Computed values

r2SCAN+rVV10 run on buckled-dimer p(2×2) phase of the clean (100) face of germanium, SiH3Cl adsorbed, slab cell with a surface area of 1.28 nm² finished: shortest distance from the molecule's Cl to the surface's Ge = 2.86 Å